Simulation summary

## gaseous GaCl2(NHtBu)⁺, doublet, cation of: (tert-butylamido)dichlorogallium
ωB97X-D3(BJ) results
remark: the ion is at best metastable
Hirshfeld partial charge on gallium: 0.61 e
q_Hirshfeld per Cl atom: -0.10 e
Hirshfeld charge on the tert-butylamido ligand: 0.58 e
Hirshfeld Nα − Nβ for the Ga atom: 0.03
Hirshfeld spin on each Cl: 0.01
Hirshfeld spin population on the tert-butylamido ligand: 0.95

## gas-phase dissociative electron attachment e⁻ + ZnCl2(NHMe2) → ZnCl(NHMe2) + Cl⁻
ωB97M-V//ωB97X-D3(BJ) results
remark: not checked against measurements
minimum energy thermochemically required for the reaction at 0 K: 1.11 eV

## MgCp2 adsorbed on α-quartz SiO2(0001) with 9.7 geminal silanols per nm², coverage 0.70 per nm², intact
r2SCAN+rVV10 results
net charge of the adsorbed species by Bader partitioning: 0.02 e
adsorbate-induced shift of the vacuum level: 0.04 eV

## isolated neutral Fe–Pb atom pair, lowest-energy spin-unrestricted solution found
scalar-relativistic PBE0 results
remark: unlike r2SCAN's
Nα − Nβ at R = 0.4 Å: 0.00
Nα − Nβ at R = 1.2 Å: 4